DFT results

[r2SCAN, against HSE06's band edges] LiNbO3-type ZnSnO3 (R3c), interstitial N: defect's donor level, below the conduction-band bottom = 1.18 eV, defect's deepest level, from the nearer band edge = 1.43 eV
[r2SCAN meta-GGA] Li6Ba2Mg (C2/m): density = 2.01 g/cm³, energy above competing phases = 26 meV/atom, cohesive energy = 1.69 eV/atom, states at Fermi level = 0.59 per eV per atom
[r2SCAN+rVV10] GaMg₂N₄P (Pc): energy of formation = -1.1 eV per atom
[r2SCAN meta-GGA] Pt3Al (Pm-3m), (111) surface: work function = 5.1 eV
[r2SCAN meta-GGA] Pd₂SbSr₂ (C2/c), (010) face: work function = 3.1 eV
[HSE06 hybrid DFT] Ge₃Se₄ (P2₁2₁2₁): calculated band gap = 1.0 eV
[r2SCAN meta-GGA] O₆PbSnTi₂ (P4mm): volume = 13 Å³ per atom
[r2SCAN+rVV10] Hf₃N₈Sc₅ (R3̄m): density = 7.97 g/cm³, energy above competing phases = -7 meV/atom, cohesive energy = 7.20 eV/atom, states at Fermi level = 0.20 per eV per atom